When a Ga atom (bonded to 4 O; 3.29 Å from the defect) at an O vacancy (charge 0; the missing O was bonded to 1 In and 2 Zn; nearest metals In at 1.7 Å, Zn at 1.7 Å, Zn at 2.9 Å, Ga at 3.1 Å and Ga at 3.3 Å) in low-density amorphous InGaZnO4 (5.24 g/cm³) is calculated with r²SCAN (remark: not checked against measurements; a learned potential made the glass; with the core hole its sign may differ), the Ga 1s BE shift (initial state only) vs. mean Ga BE of the defect-free film is -0.20 eV and the Ga 1s binding energy shift in the initial-state approximation, relative to the same atom without the defect is 0.15 eV.

When a Ga atom (bonded to 4 O; to 5 O without the defect; 2.28 Å from the defect) at an O vacancy holding one H (charge +1; as H on metal; the missing O was bonded to 2 In, 1 Ga and 1 Zn; nearest metals In at 2.0 Å, In at 2.2 Å, Ga at 2.3 Å, Zn at 2.9 Å and Ga at 3.3 Å) in amorphous mixed oxide of indium, gallium and zinc in the atomic proportions 3:1:2 is calculated with r²SCAN (remark: not checked against measurements; a learned potential made the glass; without the cell's charged background, about 0.2 eV higher per unit of positive charge; with the core hole its sign may differ), the Ga 1s BE shift (initial state only) vs. mean Ga BE of the defect-free film is 0.23 eV and the Ga 1s binding energy shift in the initial-state approximation, relative to the same atom without the defect is 0.07 eV.

We ran r²SCAN on a Ga atom (bonded to 4 O; 2.52 Å from the defect) at interstitial H (charge -1; as a hydroxyl; nearest metals Zn at 2.4 Å, Ga at 2.5 Å, Zn at 2.6 Å, Ga at 2.7 Å and Zn at 2.7 Å) in amorphous mixed oxide of indium, gallium and zinc in the atomic proportions 1:2:1 (remark: not checked against measurements; a learned potential made the glass; it may ionize in a larger cell; metals trap two of the electrons, and in HSE06 such forms are almost never as stable as charge +1; without the cell's charged background, about 0.2 eV higher per unit of positive charge; with the core hole its sign may differ) and found that its Ga 1s BE shift (initial state only) vs. mean Ga BE of the defect-free film is -0.09 eV and its Ga 1s binding energy shift in the initial-state approximation, relative to the same atom without the defect is -0.29 eV.

We ran r²SCAN on a Ga atom (with a share of the trapped electrons; neighbours O at 1.86, 1.90 and 1.92 Å; nearest metal In at 2.59 Å; 2.45 Å from the defect) at interstitial H (charge -1; as a hydroxyl; nearest metals Zn at 2.3 Å, Ga at 2.5 Å, Ga at 2.5 Å, Zn at 2.6 Å and Zn at 2.8 Å) in amorphous mixed oxide of indium, gallium and zinc in the atomic proportions 2:1:2 (remark: not checked against measurements; a learned potential made the glass; metals trap two of the electrons, and in HSE06 such forms are almost never as stable as charge +1; without the cell's charged background, about 0.2 eV higher per unit of positive charge; with the core hole its sign may differ) and found that its Ga 1s BE shift (initial state only) vs. mean Ga BE of the defect-free film is 0.34 eV and its Ga 1s binding energy shift in the initial-state approximation, relative to the same atom without the defect is 0.14 eV.